{"formula": "amorphous In-Zn oxide (In:Zn = 1:2)", "case": "Zn atom (bonded to 4 O at 1.90 to 2.25 Å), defect-free, quenched sample 7", "xc": "HSE06 on r2SCAN geometries", "remark": "such values missed their lab check; a learned potential made the glass", "⁶⁷Zn quadrupole coupling constant (C_Q) [MHz]": 39.6}
{"formula": "amorphous In-Zn oxide (In:Zn = 1:5)", "case": "Zn atom (bonded to 4 O; to 5 O without the defect; 2.24 Å from the defect) at an O vacancy (charge +2; the missing O was bonded to 1 In and 3 Zn; nearest metals Zn at 2.2 Å, In at 2.3 Å, Zn at 2.3 Å, Zn at 2.5 Å and Zn at 3.3 Å)", "xc": "LAK on r2SCAN geometries", "remark": "such values missed their lab check; a learned potential made the glass; the sign means little, as η is near 1", "⁶⁷Zn quadrupole coupling constant (C_Q) [MHz]": 20.4}
{"formula": "amorphous Ga-Zn-O with Ga:Zn = 1:5", "case": "Zn atom (bonded to 4 O; 2.31 Å from the defect) at an O vacancy holding two H (charge +2; as one H on metal and a hydroxyl; the missing O was bonded to 4 Zn; nearest metals Zn at 1.9 Å, Zn at 2.0 Å, Zn at 2.4 Å, Zn at 2.7 Å and Zn at 3.5 Å)", "xc": "DFT-r2SCAN", "remark": "such values missed their lab check; a learned potential made the glass", "⁶⁷Zn quadrupole coupling constant (C_Q) [MHz]": 15.1, "ηQ": 0.53}